According to r²SCAN, cubic PrH₂ (praseodymium dihydride) (space group Fm-3m) has a phonon-limited resistivity at 300 K of 22.0 μΩ cm. According to r2SCAN+rVV10, averaged at 300 K, AgInAlOF5 (space group Imma) has a mean hole mass of 2.79 mₑ. According to r2SCAN+rVV10, a (101)-oriented monoclinic Zn₄BiSb₇ surface (space group P2₁) has a surface energy of 0.61 J/m2. At the HSE06+D3 level, trigonal CuInP₂Se₆ (CIPSe) (space group P-31c) shows a volume of 22.1 Å³/atom. According to a fit to the RPA's screening (on r2SCAN's bands), monoclinic TlBiO₂ (space group C2/c) has an inverse range of the screening of 1.20 Å⁻¹. At the r²SCAN level, a (100)-oriented monoclinic RbFe₃Te₃ surface (space group P2₁/m) shows a surface energy of 0.19 J/m2. According to r²SCAN, tetragonal NdCoSb₂ (space group P4/nmm) (remark: 4f moments left out) has a largest atomic moment of 1.42 μB, a magnetisation of 0.00 T, a size of the spin polarisation at Fermi level of 0.00 % and a lead of parallel spins over the best other order of -14 meV per magnetic atom. At the G0W0 with spin-orbit coupling level, Ra4ZrTi2SnO12 (space group R-3m) shows a calculated band gap of 4.42 eV. According to r²SCAN, monoclinic Ga₄OSe₄ (space group Cm) has a volume of 24.2 Å³/atom. At the GGA-PBEsol level, orthorhombic Ti₄Nb₂GaAlH₂ (space group Amm2) shows an energy of formation of -0.38 eV/atom. According to r²SCAN, monoclinic La₆Ni₆P₁₆S (space group Cm) has a volume of 18.3 Å³/atom. At the r²SCAN level, MnFePt2 (space group Pmmm) shows a net moment of 0.00 μB/atom.